[rev-vdW-DF2//r2SCAN+rVV10] α-cristobalite SiO2(101) with 4.9 single silanols per nm², etch step (*O)3SiF + HF(g) → (*O)2SiF2 + *OH (HF breaking the Si-O back bond; biaxially strained by +2%), 1.70 nm² cell (remark: r2SCAN+rVV10 missed its lab check on barriers; a higher saddle may lie on the way): E_act (adsorbed reactants → TS) = 1.46 eV, transition-state energy relative to the separated reactants = 0.78 eV, reverse barrier height = 0.80 eV
[rev-vdW-DF2//r2SCAN+rVV10] clean germanium (001) surface with a 2×1 reconstruction, reaction Si2Cl6(g) → Si2Cl5* + Cl* (dissociative adsorption; the two halves go to facing atoms of two dimer rows) at whichever two nearby dimer atoms give the lowest path (bare Ge and bare Ge), 2.56 nm² supercell (remark: r2SCAN+rVV10 missed its lab check on barriers): reaction barrier referenced to the starting point of the path = 0.12 eV, transition-state energy relative to the separated reactants = -0.41 eV, activation energy of the reverse reaction = 0.88 eV, maximum uphill energy along the reaction pathway, from any state to any later one = 0.12 eV